1. CdCoTc2O6 (Pmc2_1): r2SCAN+U calculated minimum vertical gap between the valence and conduction bands 1.44 eV
2. MnVF4 (Cmmm): r2SCAN+U calculated energy gap 1.94 eV
3. Ba3OsON4 (P6_3mc): r2SCAN meta-GGA O p-orbital contribution to the top of the valence band 5 %
4. GdRh2Si (Pnma): r2SCAN meta-GGA formation energy -1.00 eV/atom
5. Sr2HoNbO6 (I4/m): r2SCAN meta-GGA mean atomic volume 14.0 Å3/atom
6. BeAs2 (I4_1/amd): r2SCAN meta-GGA theoretical density 4.67 g/cm3, total DOS at the Fermi energy 0.01 per eV per atom
7. MgMnVTe3 (Pmmn), double counting: following, kelvin: 600: PBEsol+DMFT at 600 K magnetic-ion contribution to the states at the poorer edge of the DMFT gap (0 if there is no gap or a wide band sets it) 0.0 %
8. Tl2MnS6 (R-3): r2SCAN meta-GGA mean atomic volume 22.2 Å3/atom
9. MgPo (F-43m): r2SCAN+rVV10 mean atomic volume 36.4 Å3/atom
10. Sr2CuO2F2 (I4/mmm): r2SCAN meta-GGA theoretical density 5.19 g/cm3, E_hull (compound itself excluded from the hull) 52 meV per atom, cohesive energy 5.01 eV/atom
11. RbTlO (C2/m): r2SCAN+rVV10 net spin moment 0.00 μB per atom
12. CsNbI3 (P6_3/mmc), u: 3.6, double counting: following, kelvin: 600: PBEsol+DMFT at 600 K with U = 3.6 eV magnetic-ion contribution to the states at the poorer edge of the DMFT gap (0 if there is no gap or a wide band sets it) 0.0 %